At the unimolecular rate theory on CCSD(T)//PBE0-D3(BJ) level, gaseous (CH3)3CNH2 (10 Pa in 100 Pa of N2) (remark: the same calculation in ωB97M-V missed its lab check on main-group rates) shows a log10 of an upper bound on the summed rates of all one-step unimolecular decomposition channels in s⁻¹ at 100 °C of -27.6, a log10 of an upper bound on the summed rates of all one-step unimolecular decomposition channels in s⁻¹ at 200 °C of -18.3, a log10 of an upper bound on the summed rates of all one-step unimolecular decomposition channels in s⁻¹ at 300 °C of -11.8, a log10 of an upper bound on the summed rates of all one-step unimolecular decomposition channels in s⁻¹ at 400 °C of -7.1 and a temperature for an upper-limit total one-step unimolecular decomposition rate of 0.01 s⁻¹ of 560 °C.
At the unimolecular rate theory on PBE0-D3(BJ) level, gaseous SiBr4 (10 Pa in 100 Pa of N2) (remark: the same calculation in ωB97M-V missed its lab check on main-group rates) shows a log10 of an upper bound on the summed rates of all one-step unimolecular decomposition channels in s⁻¹ at 100 °C of -32.4, a log10 of an upper bound on the summed rates of all one-step unimolecular decomposition channels in s⁻¹ at 200 °C of -22.4, a log10 of an upper bound on the summed rates of all one-step unimolecular decomposition channels in s⁻¹ at 300 °C of -16.0 and a log10 of an upper bound on the summed rates of all one-step unimolecular decomposition channels in s⁻¹ at 400 °C of -11.7.
At the unimolecular rate theory on ωB97M(2)//PBE0-D3(BJ) level, gaseous CH3C(CH3)NH (10 Pa in 100 Pa of N2) (remark: the same calculation in ωB97M-V missed its lab check on main-group rates; faster routes may be missing) shows a log10 of an upper bound on the summed rates of all one-step unimolecular decomposition channels in s⁻¹ at 100 °C of -33.7, a log10 of an upper bound on the summed rates of all one-step unimolecular decomposition channels in s⁻¹ at 200 °C of -22.6, a log10 of an upper bound on the summed rates of all one-step unimolecular decomposition channels in s⁻¹ at 300 °C of -15.4, a log10 of an upper bound on the summed rates of all one-step unimolecular decomposition channels in s⁻¹ at 400 °C of -10.3 and a temperature for an upper-limit total one-step unimolecular decomposition rate of 0.01 s⁻¹ of 675 °C.
At the unimolecular rate theory on CCSD(T)//PBE0-D3(BJ) level, gaseous MoO2Cl2 (10 Pa in 100 Pa of N2) (remark: the same calculation in ωB97M-V missed its lab check on main-group rates) shows a log10 of an upper bound on the summed rates of all one-step unimolecular decomposition channels in s⁻¹ at 100 °C of -39.3, a log10 of an upper bound on the summed rates of all one-step unimolecular decomposition channels in s⁻¹ at 200 °C of -27.8, a log10 of an upper bound on the summed rates of all one-step unimolecular decomposition channels in s⁻¹ at 300 °C of -20.5 and a log10 of an upper bound on the summed rates of all one-step unimolecular decomposition channels in s⁻¹ at 400 °C of -15.4.